We ran r²SCAN+D3(BJ)-ATM on C<sub>2</sub>SiZr (P3m1) (remark: doubtful) and found that its ε<sub>∞</sub> (isotropic average) is 12.76 and its polarization-averaged long-wavelength refractive index is 3.572.